DFT results

| Crystal | Space group | Case | Functional | Remark | Magnetic moment [μB per atom] |
|---|---|---|---|---|---|
| SrVI4 | P2/m | - | r2SCAN+rVV10 | - | 0.5 |
| RbKMoCl4Br2 | C2 | +2.4% uniaxial strain along [001] | r²SCAN | - | 0.2 |
| cubic intermetallic TiFe₄Ir | F4̄3m, cubic | +2.4% strain along the [001] axis, no transverse cell relaxation | GGA-PBEsol | - | 1.2 |
| cubic intermetallic FeRhPdGa | F4̄3m, cubic | - | revTPSS | - | 0.9 |
| tetragonal Ti₂FeAuCo₂Al₂ | P4̄m2, tetragonal | (001) plane strained biaxially by +0.75% | GGA-PBEsol | - | 0.0 |
| Cr3Co13 | Amm2 | - | GGA-PBEsol | doubtful | 0.7 |
| monoclinic Ca₂MnSbO₆ | C2/m, monoclinic | +3.6% [001]/[010] shear strain | r2SCAN+rVV10 | not the ground state | 0.4 |
| orthorhombic intermetallic Pt₃Ni₃Cd₂ | Pmmm, orthorhombic | - | GGA-PBEsol | - | 0.2 |
| Sr2FeTaO6 | P4/mmm | +3% biaxial strain in the (001) plane, other dimensions held | vdW-DF-cx | - | 0.4 |
| monoclinic intermetallic FePt₄Ni₂Pd | Pm, monoclinic | - | GGA-PBEsol | - | 0.7 |
| trigonal hafnium tin vanadium telluride (Hf₂SnV₂Te₁₀) | P3̄m1, trigonal | - | GGA-PBEsol | - | 0.2 |
| MnPd2In | Fm-3m | - | LDA (VWN) | - | 1.0 |
| Pt2Co5Cu | Cmmm | - | PBEsol+SOC | - | 1.1 |
| orthorhombic chromium manganese arsenide (CrMnAs₂) | Pmn2₁, orthorhombic | (100) plane strained biaxially by +0.5% | r²SCAN | - | 1.1 |
| tetragonal manganese cobalt indium nitride (MnCo₂InN) | P4/mmm, tetragonal | - | LDA | - | 0.3 |
| orthorhombic magnesium nickel oxide (MgNi₂O₃) | Immm, orthorhombic | - | r²SCAN | - | 0.7 |
| tetragonal intermetallic Sc₃CoIn₂ | P4/mmm, tetragonal | under an applied pressure of 10 GPa | PBEsol+SOC | - | 0.0 |
| rhombohedral sodium thulium selenide (NaTmSe₂) | R3̄m, rhombohedral | - | HSE | - | 0.5 |
| rhombohedral manganese aluminum titanium oxide (MnAl₂TiO₆) | R3, rhombohedral | (0001) plane strained biaxially by -0.5% | LC-ωPBE | not the ground state | 0.5 |
| hexagonal intermetallic VAg₃ | P6₃/mmc, hexagonal | - | LDA | - | 0.0 |
| Cs2MoCl4IBr | I4mm | - | r²SCAN | - | 0.2 |
| Rh6FeIr | P-3m1 | - | GGA-PBEsol | - | 0.5 |
| orthorhombic intermetallic FeCo₃Pd₃ | Imm2, orthorhombic | under an applied pressure of 8 GPa | r²SCAN | doubtful: the cell's symmetry or starting geometry may have kept it from a lower structure | 1.4 |
| cubic manganese aluminum (MnAl) | Pm3̄m, cubic | +2.4% biaxial (001) strain at constant perpendicular cell length | LDA | - | 0.9 |